{"formula": "orthorhombic LaCu2Au10", "sg": "Fmmm", "xc": "r2SCAN meta-GGA", "(ρλ)_max (worst transport axis) [×10⁻¹⁶ Ω m²]": 20.7}
{"formula": "orthorhombic Mg6Ga5Sn", "sg": "Cmmm", "xc": "r2SCAN meta-GGA", "(ρλ)_max (worst transport axis) [×10⁻¹⁶ Ω m²]": 9.08}